Simulation summary

BeSnP₂ (I4̄2d) by SCAN+rVV10 => cell volume per atom 20 Å³/atom